Task: estimate the r2SCAN result for PbZnP8 (space group P21/m).
Answer: lattice thermal conductivity along a at 300 K by the Boltzmann equation in r2SCAN 2.82 W/(m K), lattice thermal conductivity along b at 300 K by the Boltzmann equation in r2SCAN 4.05 W/(m K), lattice thermal conductivity along c at 300 K by the Boltzmann equation in r2SCAN 5.36 W/(m K), free path beyond which half of the heat is carried at 300 K by the Boltzmann equation in r2SCAN 132.9 nm, mean lattice thermal conductivity with one isotope of each element at 300 K by the Boltzmann equation in r2SCAN 4.25 W/(m K) and share of the heat-carrying phonons' scattering that is by four-phonon collisions at 300 K by the Boltzmann equation in r2SCAN 6.5 %

Task: estimate the r2SCAN result for tungsten(IV) oxide (space group Pbcn) (remark: without scattering by electrons).
Answer: lattice thermal conductivity along a at 300 K by the Boltzmann equation in r2SCAN 20.83 W/(m K), lattice thermal conductivity along b at 300 K by the Boltzmann equation in r2SCAN 19.17 W/(m K), lattice thermal conductivity along c at 300 K by the Boltzmann equation in r2SCAN 20.38 W/(m K), mean lattice thermal conductivity with one isotope of each element at 300 K by the Boltzmann equation in r2SCAN 20.28 W/(m K) and lattice thermal conductivity in its best direction at 300 K by the Boltzmann equation in r2SCAN 20.83 W/(m K)